## ferroelectric orthorhombic hafnium dioxide, complex of a N substitutional on O and a N substitutional on O, charge +1, spin 1/2, on the O site with 3 Hf at a mean 2.10 Å and the O site with 3 Hf at a mean 2.10 Å, about C1 symmetry, nucleus: Hf with 5 O at 2.03 to 2.19 Å and 2 N at 2.05 to 2.19 Å, 2.05 Å from the atom with the most spin
hybrid DFT (HSE06) results
remark: the electron may be partly the host's own
Voronoi spin population of the atom: -0.003 electrons
d-projected spin magnetization within the atom's PAW sphere: -0.006 electrons

## zinc-blende GaP [F-43m], Pt on Ga's site, charge +1, spin 1, about Cs symmetry, nucleus: Pt with 4 P at 2.31 to 2.34 Å, part of the defect and with the most spin
hybrid DFT (HSE06) results
remark: the ground state is unsure
Voronoi spin population of the atom: 0.596 electrons
s-orbital spin population in the atom's PAW sphere: -0.003 electrons
atomic p spin population ρ_p (PAW sphere): 0.039 electrons
d-projected spin magnetization within the atom's PAW sphere: 0.381 electrons

## alpha-aluminium oxide [R-3c], complex of a Hf substitutional on Al and a Zr substitutional on Al, charge +1, spin 1/2, about C3 symmetry, nucleus: Zr with 6 O at 2.02 to 2.18 Å, part of the defect and with the most spin
PBEsol on HSE06 geometries results
Voronoi spin population of the atom: 0.406 electrons

## diamond-cubic germanium, complex of Bi at a substitutional site and S at a substitutional site, at the measured lattice, charge 0, spin 1/2, about Cs symmetry, nucleus: Ge with 3 Ge at 2.43 to 2.45 Å and 1 Bi at 2.72 Å, 6.18 Å from the atom with the most spin
PBEsol on HSE06 geometries results
remark: this charge is never the stable one; sensitive to the k-mesh
Voronoi spin population of the atom: 0.020 electrons

## beta-trisilicon tetranitride [P63/m], Tc substitutional on Si, charge +1, spin 1, about Cs symmetry, nucleus: Si with 4 N at 1.72 to 1.76 Å, 3.23 Å from the atom with the most spin, mean of 2 alike
DD-PBE0 on HSE06 geometries results
Voronoi spin population of the atom: 0.011 electrons

## 4H-carborundum, complex of a Ti substitutional on Si and an interstitial F atom, 4H polytype, charge 0, spin 1/2, on the quasi-cubic site of Si, about Cs symmetry, nucleus: Ti with 1 F at 1.87 Å, 4 C at 1.99 to 2.20 Å and 3 Si at 2.53 to 2.58 Å, part of the defect and with the most spin
r2SCAN on HSE06 geometries results
remark: this charge is never the stable one
Voronoi spin population of the atom: 0.585 electrons

## A-lanthanum(III) oxide, complex of a Hf substitutional on La and an O interstitial, charge +2, spin 1/2, about C1 symmetry, nucleus: La with 8 O at 2.34 to 3.14 Å, 4.88 Å from the atom with the most spin
PBEsol on HSE06 geometries results
Voronoi spin population of the atom: 0.004 electrons

## diamond cubic elemental silicon [Fd-3m], complex of Pt at a substitutional site and an interstitial Li atom, charge 0, spin 1/2, about C1 symmetry, nucleus: Pt with 4 Si at 2.34 to 2.36 Å and 1 Li at 2.50 Å, part of the defect and with the most spin
hybrid DFT (HSE06) results
remark: the ground state is unsure
Voronoi spin population of the atom: 0.238 electrons
s-orbital spin population in the atom's PAW sphere: -0.001 electrons
atomic p spin population ρ_p (PAW sphere): 0.025 electrons
d-projected spin magnetization within the atom's PAW sphere: 0.091 electrons

## wurtzite AlN [P63mc], Ti on Al's site, charge -1, spin 1, about C3v symmetry, nucleus: Ti with 4 N at 2.07 to 2.22 Å, part of the defect and with the most spin
hybrid DFT (HSE06) results
Voronoi spin population of the atom: 1.597 electrons
s-orbital spin population in the atom's PAW sphere: 0.011 electrons
atomic p spin population ρ_p (PAW sphere): 0.010 electrons
d-projected spin magnetization within the atom's PAW sphere: 1.462 electrons

## zinc-blende SiGe [F-43m], Pd substitutional on Si, an ordered alloy, charge +1, spin 1/2, about C3v symmetry, nucleus: Si with 4 Ge at 2.39 to 2.41 Å, 6.19 Å from the atom with the most spin, mean of 3 alike
PBEsol on HSE06 geometries results
remark: sensitive to the k-mesh
Voronoi spin population of the atom: 0.032 electrons

## monoclinic zirconium oxide, complex of a Cl substitutional on O and a La substitutional on Zr, charge +1, spin 1/2, on the O site with 3 Zr at a mean 2.09 Å, about C1 symmetry, nucleus: Cl with 2 O at 2.35 to 2.68 Å, 3 Zr at 2.49 to 2.97 Å and 1 La at 2.84 Å, part of the defect, 2.35 Å from the atom with the most spin
r2SCAN on HSE06 geometries results
remark: this charge is never the stable one
Voronoi spin population of the atom: 0.157 electrons

## zinc-blende gallium monoarsenide, complex of a B substitutional on Ga and a Ga-on-As antisite, charge -1, spin 1/2, about Cs symmetry, nucleus: As with 4 Ga at 2.46 Å, 8.01 Å from the atom with the most spin, mean of 2 alike
PBEsol on HSE06 geometries results
Voronoi spin population of the atom: 0.023 electrons

## wurtzite GaN [P63mc], Cr on Ga's site, charge -1, spin 2, about C3v symmetry, nucleus: Cr with 4 N at 2.02 to 2.10 Å, part of the defect and with the most spin
hybrid DFT (HSE06) results
Voronoi spin population of the atom: 3.614 electrons
s-orbital spin population in the atom's PAW sphere: 0.031 electrons
atomic p spin population ρ_p (PAW sphere): 0.059 electrons
d-projected spin magnetization within the atom's PAW sphere: 3.404 electrons